DFT (PBE) gives AlP5Sb4 (space group R3m) a V/N of 32.8 Å^3/atom.

DFT (PBE) predicts that Si5Sn (space group P3m1) (remark: without LO-TO splitting) has an ω_max(Γ) of 483 1/cm.